{"formula": "surface reaction CH(ads) + O(ads) → OH(ads) + C(ads) on Ru(0001)", "xc": "harmonic transition-state theory on optB88-vdW//rev-vdW-DF2", "remark": "the same calculation in rev-vdW-DF2 missed its lab check on barriers", "log10 of the forward rate constant in s⁻¹ (200 °C, per site at unit coverages)": -6.5, "log10 of the forward rate constant in s⁻¹ (300 °C, per site at unit coverages)": -3.0, "log10 of the forward rate constant in s⁻¹ (400 °C, per site at unit coverages)": -0.6, "log10 of the backward rate constant in s⁻¹ (300 °C, per site at unit coverages)": 3.8}